DFT results

With r²SCAN + spin-orbit coupling, we obtain for Sr3CaTe4 (space group Cmmm) a VB spin splitting of 0.00 meV, a linear spin-splitting coefficient for holes of 0.00 eV Å, a conduction-band spin splitting Δ_c of 0.00 meV and a conduction-band spin-splitting constant α of 0.00 eV Å.
With r²SCAN+rVV10, we obtain for monoclinic C8H5F3O2 (space group P21/c) a carbon 2p occupation number per atom of 2.6, a band center ε_2p − E_VBM of occupied C states of -4.57 eV, a hydrogen 1s occupation number per atom of 0.6, a band center ε_1s − E_VBM of occupied H states of -5.44 eV, an oxygen 2p occupation number per atom of 4.7 and a band center ε_2p − E_VBM of occupied O states of -3.67 eV.
With r2SCAN, we obtain for siliceous ferrierite (O2Si) (space group Immm) an energy offset between the first and second valence bands of 0.00 eV.
Calculations on tetragonal Nb5O8Sr (space group P4/m) with r2SCAN yield a bulk elastic modulus of 188 GPa.
Calculations on orthorhombic AgAu6Ga (space group Amm2) with r2SCAN yield a V/N of 17 Å^3/atom.
Calculations on monoclinic AmB2Ba2O6 (space group C2/m) with r2SCAN yield a size of the B NMR quadrupolar coupling C_Q of 2.54 MHz and a highest NQR transition frequency for B of 1.27 MHz.
Calculations on orthorhombic CoIr5 (space group Cmmm) with r2SCAN yield a ρλ figure of merit along the worst transport axis of 10.0 ×10⁻¹⁶ Ω m².
Calculations on orthorhombic F5SbSr (space group Pbcm) with r2SCAN yield a stiffness coefficient c11 of 71.9 GPa, a stiffness coefficient c12 of 25.1 GPa, a stiffness coefficient c13 of 37.9 GPa, a stiffness coefficient c22 of 66.0 GPa, a stiffness coefficient c23 of 35.1 GPa and a stiffness coefficient c33 of 66.6 GPa.